Calculated properties

Lu-doped layered hexagonal GaN (16.7% of cation sites, layers held flat), epitaxially strained to the (0001) plane of the wurtzite phase at +2% biaxial strain, single Ga40Lu8N48 SQS
functional: r²SCAN+rVV10
volume per cation site: 23.28 Å³
c/a ratio: 1.455
mean in-plane stress (positive if tensile): -8.8 GPa